Simulation summary

compound; theory; remark; formation energy referenced to gas-phase CH4, NH3 and H2 [eV]
CH3C(CH3)NCCH2 on the Ni/Si-terminated NiSi(010) surface (b < a < c setting); RPBE//rev-vdW-DF2; the same calculation in rev-vdW-DF2 missed its lab check; 5.91